First-principles data

formula & symmetry & functional & remark & magnetic moment [μB/atom] & expt. \\
\hline
Co$_{4}$Rh$_{5}$Pt & #38 & PBEsol & - & 1.02 & - \\
BiCuP$_{2}$Se$_{6}$ & #148 & r²SCAN+rVV10 & - & 0.00 & - \\
K$_{5}$SiN$_{3}$ & #2 & r2SCAN & the magnetic order is undecided & 0.00 & - \\
Fe$_{2}$Ga$_{2}$Te$_{5}$ & #2 & r²SCAN+rVV10 & - & 0.00 & - \\
K2NiF4-type Ba2RuO4 & I4/mmm & r2SCAN & the magnetic order is undecided & 0.29 & - \\
Ta2CoB2 & Immm & r2SCAN & - & 0.00 & - \\
CaNb$_{2}$S$_{6}$ & #60 & r2SCAN & - & 0.00 & - \\
HfZrCo$_{4}$Si$_{2}$ & #2 & r2SCAN & - & 0.00 & - \\
coulsonite (FeV$_{2}$O$_{4}$) & - & r²SCAN+U+rVV10 & - & 0.00 & saturation moment per atom = 0.279 μB (spinel, 4.2 K) \\
Ti$_{4}$C & #65 & r2SCAN & - & 0.00 & - \\
Co2RhSi & Pnma & r2SCAN & - & 0.84 & - \\
CsRbAu2 & Fm-3m & r2SCAN & - & 0.00 & - \\
magnesium metaborate & #82 & r2SCAN & - & 0.00 & - \\
NaCl-type lithium bromide & - & r²SCAN+rVV10 & - & 0.00 & - \\
MoMnAl2Ge2 & C2 & r2SCAN & - & 0.00 & - \\
Ag$_{2}$S$_{3}$O$_{6}$ & #15 & r²SCAN+rVV10 & - & 0.00 & - \\
Cu$_{5}$(BO$_{3}$)Se & #155 & r²SCAN+rVV10 & the magnetic order is undecided & 0.12 & - \\
Ba$_{2}$PtSiO$_{6}$ & #164 & r2SCAN & - & 0.00 & - \\
AgInO(AsO4) & P21/m & r²SCAN+rVV10 & - & 0.00 & - \\
Sc6Ge & P21 & r2SCAN & the magnetic order is undecided & 0.34 & - \\
calcium acetylide-II & - & r²SCAN+rVV10 & - & 0.00 & - \\
NaWN$_{2}$ & #194 & r2SCAN & the magnetic order is undecided & 0.13 & - \\
La3GaP4 & Pmn21 & r²SCAN+rVV10 & - & 0.00 & - \\
praseodymium trihydride & #58 & PBEsol & 4f moments left out & 0.00 & - \\